With r2SCAN, we obtain for ordered Cs0.5K0.5MgSb0.5As0.5 in Imm2, #44 a bulk modulus B0 of 19 GPa.